DFT results

We ran DFT-HSE06 on tetragonal TiSiO4 (100) (P-42_1m, no. 113) (6.6 Å thick) and found that its E_vac − E_VBM is 8.87 eV.

We ran DFT-HSE06 on orthorhombic Ag2Se (010) (Pnma, no. 62) (4.8 Å thick) and found that its E_vac − E_VBM is 6.22 eV.

When monoclinic Tl2MgCl4 (001) (C2/m, no. 12) (15.1 Å thick) is calculated with vdW-DF-C09, the E_vac − E_VBM is 6.06 eV.

When trigonal ordered Cd0.5Hg0.5S (11-20) (P3m1, no. 156) (6.2 Å thick) is calculated with DFT-r2SCAN, the E_vac − E_VBM is 6.11 eV.